DFT results

Within HSE, BaZnIrO5 [C2/c] is found to have an electronic permittivity of 6.84, a refractive index of 2.61, a birefringence of 0.347, a reflectance below the gap of 0.200 and an electronic polarisability of 17.6 Å³ per formula unit.